Crystal & Space group & Functional & Remark & Result \\
\hline
orthorhombic Rb4BaCaH8 (100) & Pmna, No. 53 & DFT-r2SCAN & - & VBM depth below vacuum 4.2 eV \\
tetragonal TlGa3N4 (105) & I-42m, No. 121 & DFT-r2SCAN & may be polar & surface formation energy 1.8 J/m2 \\
Hf2Nb3Ge4 & Pnma & DFT-r2SCAN & - & B_0 169 GPa \\
trigonal MoHg7P13 & P-3, No. 147 & DFT-r2SCAN & the magnetic order is undecided & largest atom-resolved magnetic moment 1.98 Bohr magnetons; J_s 0.07 T; energy advantage of parallel spin alignment over the best alternative arrangement 0.0 meV per magnetic atom \\